Simulation summary

## BaSnGeAs2 (P4_2mc, No. 105)
HSE06 results
calculated band gap: 0.9 eV

## YFe3IrAs12 (R-3, No. 148)
r2SCAN results
calculated least direct gap: 0.78 eV

## ordered CdTe0.875Se0.125 (F-43m, No. 216)
r²SCAN+rVV10 results
volume: 34 Å³/atom

## ZnAl4P4S (R3m, No. 160), temperature: 300, grain: 20
Boltzmann equation in PET-MAD, on a structure that the potential relaxed and DFT didn't results
share of the lattice thermal conductivity that is tunnelling between modes at 300 K by the Boltzmann equation in a learned potential: 1.01 %
share of the heat-carrying phonons' scattering that is by four-phonon collisions at 300 K by the Boltzmann equation in a learned potential: 9.9 %
free path beyond which half of the heat is carried at 300 K by the Boltzmann equation in a learned potential: 75.2 nm
lattice thermal conductivity along a at 300 K by the Boltzmann equation in a learned potential: 30.61 W/(m K)
lattice thermal conductivity along b at 300 K by the Boltzmann equation in a learned potential: 30.61 W/(m K)
lattice thermal conductivity along c at 300 K by the Boltzmann equation in a learned potential: 13.18 W/(m K)

## Cs3KRe2N6 (Cmc2_1, No. 36)
r2SCAN results
electronic permittivity by r2SCAN: 4.24

## MoOs4B5 (20-23) surface (P-6m2, No. 187)
r2SCAN results
surface energy: 3.3 J/m2

## La4Mg (I4/mmm, No. 139)
r2SCAN results
energy of formation: -0.1 eV/atom

## K2Ca6Si4O15 (P2/c, No. 13)
r2SCAN results
calculated band gap: 5.7 eV

## NaBaBr3 (Cmcm, No. 63)
r2SCAN results
bulk modulus: 22 GPa

## Rb4FeCrO8 (Pmn21)
r²SCAN+U results
volume: 18 Å³/atom

## Hf8Tl3PbC4 (Pmm2, No. 25)
r2SCAN results
density: 13.40 g/cm³
energy above competing phases: -11 meV/atom
cohesive energy: 6.39 eV/atom
states at Fermi level: 0.20 per eV per atom

## AlSiS3 (R-3, No. 148)
r²SCAN+rVV10 results
energy of formation: -0.9 eV/atom

## BaZn(BO3)F (P-6, No. 174)
r2SCAN results
net moment: 0.0 μB/atom

## BiSc7Se12 (C2/m, No. 12)
r2SCAN results
density: 4.82 g/cm³
energy above competing phases: 18 meV/atom
cohesive energy: 4.80 eV/atom

## ilmenite-type nickel titanate
Meep, on r²SCAN+U with the gap of HSE06 results
wire grid's extinction ratio at 193 nm: 34.0 dB
wire grid's transmittance at 193 nm: 27 %

## HfRhBi (F-43m)
r²SCAN+rVV10 with the gap of HSE06, with independent particles results
film's extinction coefficient k at 365 nm: 2.63
film's refractive index n at 365 nm: 4.11

## BaOs2Ir2B4 (P-4, No. 81)
r2SCAN results
energy of formation: -0.3 eV/atom

## LiGaGe2N4 (I-4, No. 82)
HSE06 results
net moment: 0.0 μB/atom

## 2H-tungsten ditelluride
r²SCAN+D4 results
calculated band gap: 1.0 eV
experiment: WTe2 (1T', 6-layer polytype): band gap = 0.06 eV (quantum spin Hall monolayer on bilayer graphene/6H-SiC, ARPES)

## Mo2AlSi3 (P3_112, No. 151), spin-orbit: if heavy
linear response in r²SCAN results
electron-phonon coupling λ: 0.21

## (OF2)(PF5) (P-1, No. 2)
r²SCAN+rVV10 results
energy of formation: -1.9 eV/atom

## Ti3Ru3AsP2 (Pnma)
r²SCAN+rVV10 results
calculated band gap: 0.0 eV

## Pt2Ga (I4/mmm, No. 139)
r2SCAN results
energy of formation: -0.5 eV/atom

## PbGeTe2 (11-20) surface (R3m, No. 160)
r²SCAN+rVV10 results
surface energy: 0.4 J/m2